According to r2SCAN+rVV10, CsO5TeV (No. 14) has a G-modulus of 9 GPa and a Young's modulus of 23 GPa.
According to r²SCAN, alpha-Cu2O7V2 has a G-modulus of 30 GPa and a Young's modulus of 81 GPa.
According to r²SCAN, Ge4Ni3Pt (No. 6) has a G-modulus of 69 GPa and a Young's modulus of 179 GPa.
According to r²SCAN, Ba4Zr27InPb4 (Cmm2) has a G-modulus of 17 GPa and a Young's modulus of 44 GPa.
According to r²SCAN, Mg5SSe3Te (No. 1) has a G-modulus of 17 GPa and a Young's modulus of 47 GPa.
According to r2SCAN+rVV10, As3NTh (No. 11) has a G-modulus of 36 GPa and a Young's modulus of 91 GPa.
At the r2SCAN+U level, Ca2Ti5O9 (P-1) shows a G-modulus of 87 GPa and a Young's modulus of 223 GPa.
At the r²SCAN level, InOTe2Ti2 (No. 123) shows a G-modulus of 21 GPa and a Young's modulus of 55 GPa.